{"formula": "MgCd2ZnTe4", "sg": "Cm", "xc": "DFT-LDA", "remark": "doubtful: it includes the strain energy of another functional's geometry", "mixing enthalpy with respect to Cm Cd3ZnTe4 and Cm Mg3ZnTe4 [meV/atom]": 0.982}